According to r²SCAN molecular dynamics, the recoil ejection of Cu from the surface of H/Cu(111) at a coverage of 18.2 atoms/nm² (0 K, 0.66 nm² cell, Cu kicked outward along the normal, 9 Cu-Cu and 3 Cu-H bonds to the surface, 0.85 Å below the topmost atom) (remark: not checked against measurements) has a residual outward E$_{k}$ of escaped Cu (est., E$_{recoil}$ = 5.688 eV) of 0.10 eV, a residual outward E$_{k}$ of escaped Cu (est., E$_{recoil}$ = 6.001 eV) of 0.42 eV and a residual outward E$_{k}$ of escaped Cu (est., E$_{recoil}$ = 7.747 eV) of 2.10 eV.